r2SCAN gives ZnSiSb2 (I-42d) a density ρ of 5.094 g/cc, an average nearest-neighbor distance ⟨d_NN⟩ of 2.605 angstrom, an a-axis lattice constant of 6.064 angstrom, a lattice parameter c of 11.95 angstrom and an average of the 4 shortest interatomic distances from the Sb site of 2.613 angstrom.
r2SCAN predicts that CrB-type YSi (-4.5% uniaxial strain along [010], other dimensions held) has an average nearest-neighbor distance ⟨d_NN⟩ of 2.663 angstrom, a distance from yttrium to the closest atom in its first coordination shell of 2.863 angstrom and a first-shell Y bond distance (max.) of 3.058 angstrom.
r2SCAN gives CsHSe (P21/m) a direction-averaged hole mass m_h (harmonic mean) of 1.024 m_0.
r²SCAN-L predicts that HgMg3Se4 (#215) has a calculated band gap E_g of 1.64 eV.